Computed values

We ran r²SCAN+rVV10 on the (001) surface of SrMnSb2 (P4/nmm) (ending in Sr over Sb and, on the other side, ending in 2 Sb over Sr) and found that its avg. surface energy γs is 1.14 J m⁻² and its directionally averaged mean tensile surface stress f is 1.0 N/m.